r2SCAN with the RPA's correction gives a neutral Ga vacancy in CaPd3Ga2 [P6/mmm] a gallium vacancy energy E_vac with the random-phase approximation (RPA) correction of 2.22 eV.